At the DFT (PBEsol) level, Au3AgIn2 in P3m1 shows a density of states within about 0.2 eV of the Fermi level of 0.320 states/eV per atom.
According to rev-vdW-DF2, MnN2Se2 in C2/m (↑↑ spin arrangement) has a volume of 20 Å³/atom.